According to r2SCAN, Mn2CoGe in I-4m2 has a shear modulus of 75 GPa and a Young's modulus of 187 GPa.